DFT results

formula & space group & system & theory & remark & result \\
\hline
cleavage of TaCl5* into TaCl4* + Cl* on a TaSi2(10-12) slab terminated by Si and pre-covered by 6.5 CH3 per nm² & - & 1.53 nm² cell & r²SCAN+rVV10//rev-vdW-DF2 & the same calculation in rev-vdW-DF2 missed its lab check on clean surfaces' barriers; the surface itself rearranges; the layer rearranges into a higher form than its reference, and a lower one may exist; getting through the layer probably has a higher barrier; no saddle, and the path may rise further & activation energy along the proposed path, from the adsorbed reactant 0.69 eV; Ea,app along the proposed path (gas-phase reactant as reference) -0.07 eV \\
otherwise bare GaAs(110) & - & reaction Al(CH3)2* → AlCH3* + CH3* (decomposition of an adsorbed fragment; the group's CH3 moves to a surface Ga atom that is bonded to its site, and its Al atom bonds to a surface As atom that is two bonds from its site) at two bonded surface atoms (Ga-CH3 and As-Al(CH3)2), 1.35 nm² cell & transition-state theory on RPBE//r²SCAN+rVV10 & r2SCAN+rVV10 missed its lab check on barriers; the surface rearranged as it relaxed & log10 of the rate constant in s⁻¹ from the start of the path at 400 °C 7.9; log10 of the rate constant in s⁻¹ from the start of the path at 550 °C 8.7; log10 of the rate constant in s⁻¹ from the start of the path at 700 °C 9.2 \\
the gas-phase abstraction Cu(iPr-amd) + OH → Cu(CH3CH(CH3)NC(CH2)NCH(CH3)CH3) + H2O & - & iPr-amd: N,N'-diisopropylacetamidinate & transition-state theory with Eckart tunneling on ωB97M-V//ωB97X-D3(BJ) & not checked against measurements; overstated, as the saddle lies below the reactants; the pair may be trapped as a complex & log10(k∞/k_coll) at 200 °C 0.0; log10(k∞/k_coll) at 300 °C -0.3; log10(k∞/k_coll) at 400 °C -0.8 \\
Hf0.5Zr0.5O2 (polar orthorhombic Pca2₁) doped with Be on 3.12% of the cation sublattice and charge-balanced by vacancies on 1.56% of O sites & - & (111) film at +2% biaxial strain, one quasi-random Zr16Hf15BeO63 cell, uniform polarization reversal with the polar and spacer layers swapping roles & DFT-r2SCAN & not checked against measurements & relative energy of the reversed state (initial state = 0, dopants not redistributed) -0.1 meV per formula unit; Psp (half the switching charge along c) 39.4 μC/cm2 \\
cubic diamond (C) & - & substitutional vanadium dopant, charge -1, spin 1, about Td symmetry, nucleus: V with 12 C at 1.82 to 2.57 Å, part of the defect and with the most spin & r²SCAN on HSE06 geometries & - & ∫(ρ↑ − ρ↓) dV over the atom's Voronoi cell 1.608 electrons \\
CH3 on the (0001) face of ruthenium precovered by N,N′-dimethylacetamidinate at 3.1 per nm² & - & 1.59 nm² cell, Me-amd: N,N'-dimethylacetamidinate & RPBE//rev-vdW-DF2 & the same calculation in rev-vdW-DF2 missed its lab check on clean surfaces; the clean surface's cell may differ in width & shift in adsorption energy vs. the clean surface (positive if weaker) 1.11 eV \\
gas-phase oxidative addition Rh(EtCp) + CH4 → RhH(EtCp)(CH3) & - & - & ωB97X-D3(BJ) & - & C···H separation in the product after cleavage of this bond 2.34 Å; Mayer bond order between the formerly bonded C and H atoms in the product 0.07; length of the new rhodium–carbon bond in the reaction product 2.02 Å; BO_Mayer(Rh–C) of the new bond in the product 0.97; length of the new rhodium–hydrogen bond in the reaction product 1.56 Å; BO_Mayer(Rh–H) of the new bond in the product 0.88 \\
uncovered (111) face of rhodium & - & band of the symmetric Rh-C stretch of CH3 bonded to two Rh (one mode per cell) at the reacting site after the step AlMe3 → AlMe2* + Me*, 1.0 nm² cell & r²SCAN+rVV10 & not checked against measurements; the product may have lower forms & IIR per cell (E ⊥ surface) 0.2 km/mol \\
reaction Cu(dmap)2* → Cu(dmap)* + dmap* on Al-terminated θ-CuAl2(001) precovered with 2.7 CH3CH(CH2)CH3 per nm² & - & 1.83 nm² cell, dmap: 1-dimethylamino-2-propoxide & optB88-vdW//rev-vdW-DF2 & the same calculation in rev-vdW-DF2 missed its lab check on clean surfaces' barriers; the surface itself rearranges; the layer rearranges into a higher form than its reference, and a lower one may exist; the search may have missed a lower arrangement of the layer; any barrier to entering the layer is left out & apparent activation barrier, referenced to the gas-phase reactant -4.53 eV \\
ionization of [Al(C2H4NO2)(H2O)4]²⁺ in water to H⁺ and the conjugate base [Al(C2H4NO2)(OH)(H2O)3]⁺ & - & ligand, in any protonation state: glycinate & PBE0-D3(BJ)/SMD//B3LYP-D4 with 12 explicit outer waters & the same calculation in ωB97M-V/SMD missed its lab check; the method's mean absolute error on like measurements is 2.2 log units & pKa (25 °C) 2.6 \\
RhAl & Pm-3m & Ca on Rh's site, rich limits set by the pure elements or spontaneous vacancies, ignoring other compounds & DFT-r2SCAN & not checked against measurements; may not be converged with the cell's size & solution energy of Ca under Rh-rich conditions, relative to bulk Ca 4.15 eV; solution energy of Ca under Al-rich conditions, relative to bulk Ca 2.37 eV \\
free-standing Janus WSSe ML (2H) containing Cr at one W site & - & - & dielectric-dependent range-separated hybrid r²SCAN & a charge is only barely stable & favoured charge state q for EF in the middle of the gap 0.00 e; most positive stable charge state 1 e; lower limit of the stable charge-state range -1 e \\